Q: What does r²SCAN+rVV10 give for Se4TeZr (C2/m)?
A: The hole effective mass mh* at 6° from [001] is 0.12 m0, the mh* along b is 0.31 m0 and the hole eff. mass (6° from bc-plane normal) is 0.60 m0.

Q: What does r2SCAN meta-GGA give for NaTiO(PO4) (P21/c)?
A: The hole effective mass mh* at 15° from [001] is 3.1 m0, the hole eff. mass (15° from bc-plane normal) is 5.4 m0 and the mh* along b is 7.8 m0.

Task: estimate the r²SCAN+rVV10 result for KAuAsS3 (C2/m).
Answer: mh* along b 0.45 m0, hole eff. mass (16° from [101]) 0.88 m0 and hole eff. mass (9° from [10−1]) 4.5 m0

Q: What does r²SCAN+rVV10 give for BrHoI2 (C2/m)?
A: The hole eff. mass (4° from [101]) is 0.57 m0, the hole eff. mass (5° from [10−1]) is 1.9 m0 and the mh* along b is 1.9 m0.

Q: What does r²SCAN+rVV10 give for C16H14N8S2 (P2_1/c)?
A: The hole effective mass mh* at 21° from [001] is 2.6 m0, the mh* along b is 5.2 m0 and the hole eff. mass (7° from [101]) is 8.2 m0.

Q: What does r²SCAN+rVV10 give for C10H8Cl2N2S2Sn (C2/c)?
A: The mh* along b is 1.6 m0, the mh at 9° to [100] is 2.3 m0 and the mh* (9° from c*) is 14 m0.

Task: estimate the r²SCAN+rVV10 result for CsNpTiS4 (P-1).
Answer: mh* along b 4.6 m0

Task: estimate the r²SCAN+rVV10 result for Gd4OsBr4 (gadolinium osmium bromide) (C2/c).
Answer: mh* along c 0.68 m0, effective mass of holes in the a direction 23 m0 and mh* along b 24 m0